Simulation summary

bare Mo(110), surface Mo atom (bonded to 10 Mo, and to O and S of the adsorbate; 0.1 Å above the adsorbate-free surface's top heavy atom) beside reacted MeSO3H (split into CH3OS (on Mo), O (on Mo) and OH (on Mo)), coverage 0.89 per nm² | RPBE ΔSCF on r2SCAN+rVV10 geometries (remark: its lab check passed, but had no case like this; other products may be lower) | core-level Mo 3d5/2 binding energy (from the Fermi level, calibrated to one measured line): 227.91 eV | core-level Mo 3d5/2 binding-energy shift (relative to the substrate's own line): 0.02 eV